Calculated properties

Crystal	Case	Method	Remark	Result
gaseous Al(OSiH3)	name: (siloxo)aluminium	G0W0@ωB97X-D3(BJ)//ωB97X-D3(BJ)	-	ionization energy of occupied level 1, counted from the highest, degenerate levels grouped 9.2 eV
gaseous MnCp(NH2)	name: amido(cyclopentadienyl)manganese	G0W0@ωB97X-D3(BJ)//ωB97X-D3(BJ)	not checked against measurements	ionization energy of occupied level 1, counted from the highest, degenerate levels grouped 7.5 eV; ionization energy of occupied level 2, counted from the highest, degenerate levels grouped 8.2 eV; ionization energy of occupied level 3, counted from the highest, degenerate levels grouped 8.6 eV; ionization energy of occupied level 4, counted from the highest, degenerate levels grouped 8.9 eV; ionization energy of occupied level 5, counted from the highest, degenerate levels grouped 9.0 eV; ionization energy of occupied level 6, counted from the highest, degenerate levels grouped 9.8 eV
gaseous Zr(OMe)3(SMe)	name: (methanethiolato)trimethoxozirconium	G0W0@ωB97X-D3(BJ)//ωB97X-D3(BJ)	not checked against measurements	ionization energy of occupied level 1, counted from the highest, degenerate levels grouped 8.6 eV; ionization energy of occupied level 2, counted from the highest, degenerate levels grouped 9.4 eV; ionization energy of occupied level 3, counted from the highest, degenerate levels grouped 10.2 eV; ionization energy of occupied level 4, counted from the highest, degenerate levels grouped 10.6 eV; ionization energy of occupied level 5, counted from the highest, degenerate levels grouped 10.9 eV; ionization energy of occupied level 6, counted from the highest, degenerate levels grouped 11.3 eV
gaseous WO(OH)2	name: dihydroxooxotungsten	G0W0@ωB97X-D3(BJ)//ωB97X-D3(BJ)	not checked against measurements	ionization energy of occupied level 1, counted from the highest, degenerate levels grouped 7.7 eV; ionization energy of occupied level 2, counted from the highest, degenerate levels grouped 12.6 eV; ionization energy of occupied level 3, counted from the highest, degenerate levels grouped 13.0 eV; ionization energy of occupied level 4, counted from the highest, degenerate levels grouped 13.6 eV; ionization energy of occupied level 5, counted from the highest, degenerate levels grouped 14.8 eV; ionization energy of occupied level 6, counted from the highest, degenerate levels grouped 18.4 eV
gaseous SiFI	name: fluoroiodosilylene	G0W0@ωB97X-D3(BJ)//ωB97X-D3(BJ)	-	ionization energy of occupied level 1, counted from the highest, degenerate levels grouped 9.7 eV; ionization energy of occupied level 2, counted from the highest, degenerate levels grouped 10.3 eV; ionization energy of occupied level 3, counted from the highest, degenerate levels grouped 10.4 eV; ionization energy of occupied level 4, counted from the highest, degenerate levels grouped 13.9 eV; ionization energy of occupied level 5, counted from the highest, degenerate levels grouped 16.3 eV; ionization energy of occupied level 6, counted from the highest, degenerate levels grouped 18.7 eV
gaseous TiFCl2	name: dichlorofluorotitanium	G0W0@ωB97X-D3(BJ)//ωB97X-D3(BJ)	not checked against measurements	ionization energy of occupied level 1, counted from the highest, degenerate levels grouped 9.8 eV; ionization energy of occupied level 2, counted from the highest, degenerate levels grouped 12.2 eV; ionization energy of occupied level 3, counted from the highest, degenerate levels grouped 12.6 eV; ionization energy of occupied level 4, counted from the highest, degenerate levels grouped 13.2 eV; ionization energy of occupied level 5, counted from the highest, degenerate levels grouped 13.7 eV; ionization energy of occupied level 6, counted from the highest, degenerate levels grouped 13.8 eV
gaseous SH(NEtMe)	name: (ethylmethylamido)hydridosulfur	G0W0@ωB97X-D3(BJ)//ωB97X-D3(BJ)	-	ionization energy of occupied level 1, counted from the highest, degenerate levels grouped 9.3 eV; ionization energy of occupied level 2, counted from the highest, degenerate levels grouped 9.4 eV; ionization energy of occupied level 3, counted from the highest, degenerate levels grouped 12.0 eV; ionization energy of occupied level 4, counted from the highest, degenerate levels grouped 12.9 eV; ionization energy of occupied level 5, counted from the highest, degenerate levels grouped 13.5 eV; ionization energy of occupied level 6, counted from the highest, degenerate levels grouped 14.3 eV
gaseous InHCl	name: chlorohydridoindium	G0W0@ωB97X-D3(BJ)//ωB97X-D3(BJ)	not checked against measurements	ionization energy of occupied level 1, counted from the highest, degenerate levels grouped 8.5 eV; ionization energy of occupied level 2, counted from the highest, degenerate levels grouped 11.1 eV; ionization energy of occupied level 3, counted from the highest, degenerate levels grouped 11.3 eV; ionization energy of occupied level 4, counted from the highest, degenerate levels grouped 12.1 eV; ionization energy of occupied level 5, counted from the highest, degenerate levels grouped 13.9 eV; ionization energy of occupied level 6, counted from the highest, degenerate levels grouped 14.6 eV
gaseous RhMe	name: methylrhodium	G0W0@ωB97X-D3(BJ)//ωB97X-D3(BJ)	not checked against measurements; a ground state's spin is unsure	ionization energy of occupied level 1, counted from the highest, degenerate levels grouped 7.9 eV; ionization energy of occupied level 2, counted from the highest, degenerate levels grouped 8.3 eV; ionization energy of occupied level 3, counted from the highest, degenerate levels grouped 8.6 eV; ionization energy of occupied level 4, counted from the highest, degenerate levels grouped 9.1 eV; ionization energy of occupied level 5, counted from the highest, degenerate levels grouped 9.6 eV; ionization energy of occupied level 6, counted from the highest, degenerate levels grouped 10.0 eV
gaseous Htfac	name: trifluoroacetylacetone (enol)	G0W0@ωB97X-D3(BJ)//ωB97X-D3(BJ)	-	ionization energy of occupied level 1, counted from the highest, degenerate levels grouped 10.1 eV; ionization energy of occupied level 2, counted from the highest, degenerate levels grouped 10.7 eV; ionization energy of occupied level 3, counted from the highest, degenerate levels grouped 13.4 eV; ionization energy of occupied level 4, counted from the highest, degenerate levels grouped 13.9 eV; ionization energy of occupied level 5, counted from the highest, degenerate levels grouped 14.4 eV; ionization energy of occupied level 6, counted from the highest, degenerate levels grouped 14.8 eV
gaseous Te(NH2)	name: amidotellurium	G0W0@ωB97X-D3(BJ)//ωB97X-D3(BJ)	not checked against measurements	ionization energy of occupied level 1, counted from the highest, degenerate levels grouped 8.1 eV; ionization energy of occupied level 2, counted from the highest, degenerate levels grouped 8.4 eV; ionization energy of occupied level 3, counted from the highest, degenerate levels grouped 8.4 eV; ionization energy of occupied level 4, counted from the highest, degenerate levels grouped 10.5 eV; ionization energy of occupied level 5, counted from the highest, degenerate levels grouped 11.6 eV; ionization energy of occupied level 6, counted from the highest, degenerate levels grouped 13.2 eV
gaseous RuCl3Br	name: bromotrichlororuthenium	G0W0@ωB97X-D3(BJ)//ωB97X-D3(BJ)	not checked against measurements; a ground state's spin is unsure	ionization energy of occupied level 1, counted from the highest, degenerate levels grouped 9.8 eV; ionization energy of occupied level 2, counted from the highest, degenerate levels grouped 11.4 eV; ionization energy of occupied level 3, counted from the highest, degenerate levels grouped 11.9 eV; ionization energy of occupied level 4, counted from the highest, degenerate levels grouped 12.7 eV; ionization energy of occupied level 5, counted from the highest, degenerate levels grouped 13.4 eV; ionization energy of occupied level 6, counted from the highest, degenerate levels grouped 14.1 eV